Simulation summary

Compound	Symmetry	Case	Theory	Remark	Result
antipolar Pbca phase of HfO2 with Ga substituted on 18.8% of the cation sites and 4.69% of the O sites vacant for charge compensation	-	stress-free, Hf26Ga6O61 SQS supercell, one configuration	r2SCAN	not checked against measurements	shortest lattice parameter of the pseudocubic cell 4.994 angstrom; b_pc (a_pc ≤ b_pc ≤ c_pc) 5.039 angstrom; longest pseudocubic lattice parameter 5.175 angstrom
F at the Ir/α-Al2O3 coincidence phase boundary, (111) plane of Ir against the Al-terminated (0001) plane of α-Al2O3	-	on the most strongly compressed Ir site, 0.77 nm²/solute, 3:1 matched surface cells, rotated 30°, Al2O3 strained by -1.1%/-1.1%	r2SCAN	not checked against measurements; an idealized interface, with no sites tried inside the Al2O3; the cell's two interfaces act on each other across the thin layer	E_seg relative to a substitutional site in bulk Ir (negative if bound) -0.68 eV
adsorbate-free monoclinic HfO2(-111)	-	band of the Si-O stretch of O bonded to two Hf and Si (mixed with the skeletal bend at Si bonded to three C and O; one mode per cell) at the reacting site after the step SiMe3(NMe2) → SiMe3* + NMe2*, lateral cell size 1.3 nm²	r²SCAN+rVV10	such values missed their lab check in r2SCAN+rVV10; the product may have lower forms	harmonic normal-mode frequency 899 1/cm; ν̃_harm with H replaced by ²H 882 1/cm
diamond cubic Si	Fd-3m	complex formed by aluminum on a lattice site and a silicon vacancy, spin-polarized, total moment 1 μB at charge state 0 and 2 μB at charge state -1	DD-r²SCAN	the spin is unsure	acceptor ionization energy (0/-1) 0.38 eV; (0/-1) thermodynamic transition level below the conduction band edge 0.76 eV